Simulation summary

crystal & system & functional & remark & top zone-centre optical mode [cm-1] \\
\hline
B2 VRu & (001) in-plane biaxial strain of -1% & DFT-PBE & without LO-TO splitting & 84 \\